Q: What does GGA-PBE give for RuRh in P4/mmm, #123 (remark: doubtful)?
A: The energy of mixing from Ru and Rh in the Fm-3m structure is -7.675 meV/atom.